DFT results

Fe$_{8}$Co$_{2}$Si (C2/m, No. 12) / PET-OMat-S (machine-learned potential) / volume 11.3 Å³/atom
BaAl$_{2}$Te$_{4}$ (P4/nbm, No. 125), cesium on the barium site (Cs$_\text{Ba}$), 1 in 4 / PBEsol / calculated widest gap near the Fermi level 1.500 eV / calculated gap between filled and empty levels 0.000 eV
Hf$_{2}$VSe$_{3}$Te$_{3}$ (Cm, No. 8) / r2SCAN+D3(BJ) / formation energy -1.02 eV/atom
Rb2HgO2 (I4/mmm), (110) surface, 11.6 Å film / HSE06 / surface energy 0.14 J/m2
AlB2-type VB$_{2}$ (P6/mmm, No. 191), chlorine on the boron site (Cl$_\text{B}$), 1 in 16 / PBEsol / substitution energy 8.55 eV
NiB (C2/c, No. 15), gallium on the boron site (Ga$_\text{B}$), 1 in 16 / r2SCAN+SOC / density of states within about 0.4 eV of the Fermi level 0.435 states/eV per atom
HfNb$_{2}$AlC$_{2}$ (P6$_{3}$/mmc, No. 194) / PBEsol / formation energy -0.73 eV/atom
CuHgSI (Pna21), (100) surface, 10.6 Å film / r2SCAN+SOC (remark: doubtful: it includes the strain energy of another functional's geometry) / surface energy 0.16 J/m2